First-principles data

| compound | symmetry | system | theory | result |
|---|---|---|---|---|
| orthorhombic YRu<sub>2</sub>BP | Cmcm | - | DFT-PBEsol | polycrystalline transverse sound velocity 3.187 km/s; Debye temperature Θ<sub>D</sub> from the average sound velocity 434.4 K |
| orthorhombic In<sub>7</sub>N<sub>2</sub>PAs<sub>4</sub> | Imm2 | - | DFT-PBEsol | G<sub>H</sub> 28.52 GPa; E<sub>VRH</sub> 75.49 GPa; VRH Poisson's ratio 0.323; empirically estimated Vickers hardness 4.307 GPa |
| rhombohedral Ca<sub>2</sub>HgI<sub>4</sub> | R-3m | - | SCAN | theoretical largest gap near E<sub>F</sub> 3.649 eV; theoretical energy gap between occupied and unoccupied states 3.649 eV |
| CsTlTeSe2 | C2/m | (010) surface, 8.1 Å film | DFT-PBEsol | VBM depth below vacuum 3.90 eV |